Simulation summary

Compound  Method  Remark  Result
the reaction SiH2F2* → SiH2F* + F* on Mo(111)  r²SCAN+rVV10//rev-vdW-DF2  the same calculation in rev-vdW-DF2 missed its lab check; it probably has a faster way to split  activation energy from the adsorbed reactant 0.21 eV; E_TS relative to the gas-phase reactant -1.53 eV
Ru(C2H5)(CO)2(ads) → Ru(CO)2(ads) + C2H5(ads) on Ru(10-15)  rev-vdW-DF2  this method missed its lab check  activation energy from the adsorbed reactant 0.23 eV